At the PBEsol+SOC level, rhombohedral strontium cobalt germanide (Sr₂CoGe) in R3m, rhombohedral (remark: doubtful) shows a mean Fermi velocity of 2.531 10⁵ m/s. According to r2SCAN meta-GGA, tetragonal Cd-Sc-Zr compound CdSc₂Zr in P4/mmm, tetragonal (+0.75% biaxial strain in the (001) plane) has a strain normal to the (001) plane of -0.993 %. According to PBEsol+DMFT, MgZnMo2N4 in P-3m1 has a largest lasting moment of a d shell in the paramagnet of 0.000 μB and a largest instantaneous moment of a d shell of 1.654 μB. According to WC, cubic antiperovskite Ca₃SnO (-0.75% biaxial strain in the (110) plane) has an energy relative to the unstrained cell of 1.179 meV/atom and a mean in-plane stress, positive in tension of -1.150 GPa.